First-principles data

1. Ta2LiCsO6 in No. 25: PBEsol (remark: without LO-TO splitting) highest zone-center phonon 822 cm-1
2. Cd4K2RbCsAs4 in No. 12, +2.4% uniaxial strain along [001]: PBEsol (remark: without LO-TO splitting) highest zone-center phonon 196 cm-1
3. CuAg in No. 166: HSE06 (remark: without LO-TO splitting) highest zone-center phonon 198 cm-1
4. Pt2FeCo in No. 119: r2SCAN (remark: not the ground state; without LO-TO splitting) highest zone-center phonon 221 cm-1